DFT results

TaVIr$_{10}$ [C2/m] by LAK (remark: doubtful: it includes the strain energy of another functional's geometry) → energy relative to the composition-weighted average of VIr$_5$ and TaIr$_5$ in their Cmmm forms 7.481 meV/atom